Simulation summary

| crystal | space group | theory | result |
|---|---|---|---|
| Ti4CrGa3 | I4/mmm | r2SCAN | average Bader volume of Ti 11.4 Å³; average Bader volume of Cr 16.5 Å³; average Bader volume of Ga 19.3 Å³ |
| AlBr$_3$ (aluminium bromide) | P2$_1$/c, no. 14 | r2SCAN+rVV10 | average Bader volume of Al 5.5 Å³; average Bader volume of Br 40.8 Å³ |
| C$_{16}$H$_{14}$N$_2$O$_4$ | P$\bar{1}$, no. 2 | r2SCAN+rVV10 | average Bader volume of C 9.7 Å³; average Bader volume of H 5.2 Å³; average Bader volume of O 17.4 Å³; average Bader volume of N 14.4 Å³ |
| W$_2$V$_4$C$_3$As$_3$ | C2/c, no. 15 | r2SCAN | average Bader volume of V 8.7 Å³; average Bader volume of W 12.8 Å³; average Bader volume of C 10.7 Å³; average Bader volume of As 18.5 Å³ |